First-principles data

With r2SCAN meta-GGA, we obtain for Hf2PdNiSi4 [Pm] a unit-cell parameter a of 6.023 Å, a cell parameter along the b axis of 3.033 Å and a cell parameter along the c axis of 6.811 Å.

Calculations on the (010) BeZnSe2 surface [#31] (t_film = 7.6 Å) with DFT (PBEsol) yield an E_surf of 0.45 J/m2.

With rVV10, we obtain for a sheet of WReS3Se [Cm] (3 layers) (remark: doubtful) a work function φ of 4.24 eV.

With r2SCAN+SOC, we obtain for the (311) surface of IrSn2 [Fm-3m] (5.7 Å film) an E_surf of 1.20 J/m2.

With DFT (PBEsol), we obtain for the (110) Sr3YZn4 surface [#123] (t_film = 13.2 Å) a work function φ of 2.97 eV.

With HISS+SOC, we obtain for the (100) surface of Tl2HgSnTe4 [I-42m] (16.8 Å film) a CBM depth below vacuum of 4.57 eV.

Calculations on BaMn2Ge2 [I4/mmm] with HSE06 hybrid DFT (remark: doubtful: it includes the strain energy of another functional's geometry) yield a ΔE_f of -0.15 eV per atom.

Calculations on VMoS2TeSe [Pm] with rev-vdW-DF2 yield a net magnetic moment μ of 0.12 μB per atom.